Q: What does DFT (LDA) give for 6H-SiC in P63mc (started as P63mc)?
A: The calculated electronic band gap is 1.97 eV.
In experiments on it, the band gap is 2.9 eV (6H, 300 K, indirect).

Q: What does DFT (PBE) give for Zr₂HfSiO₈ in Cmm2?
A: The calculated electronic band gap is 2.55 eV.

Task: estimate the WC result for collapsed tetragonal LaFe₂As₂.
Answer: near-Fermi-level density of states (DOS, window half-width ≈ 0.2 eV) 0.753 states/eV per atom

Q: What does MACE-MPA-0 (machine-learned potential) give for a two-dimensional crystal of AgInI₂ (uniaxially strained by +0.8% along a shortest lattice vector)?
A: The strain energy is 0.118 meV/atom and the uniaxial stress (tension positive) is 0.088 N/m.